Computed values

When tetragonal AsIn2Sb in P-4m2, tetragonal is calculated with HSEsol (remark: doubtful: it includes the strain energy of another functional's geometry), the alloy formation enthalpy from the F-43m parent compounds InSb and InAs is 19.77 meV atom⁻¹.